DFT results

formula & functional & remark & E$_{ads}$ (vs. isolated atom, negative = bound) [eV] \\
\hline
single Cu adatom on monolayer h-BN under 1.5% of biaxial tension & rev-vdW-DF2 & the same calculation in r2SCAN+rVV10 missed its lab check on metal adatoms & -0.385 \\
atomic Y on single-layer graphene (isolated adatom) & PBEsol & the same calculation in r2SCAN+rVV10 missed its lab check on metal adatoms & -1.952 \\
a single Pt adatom on 4H-SiC(0001), with one H on each top Si atom & PBEsol & the same calculation in r2SCAN+rVV10 missed its lab check on metal adatoms; it has partly or wholly broken a bond of the surface & -4.767 \\
a single Pd adatom on Au(111) & PBEsol & the same calculation in r2SCAN+rVV10 missed its lab check on metal adatoms & -3.237 \\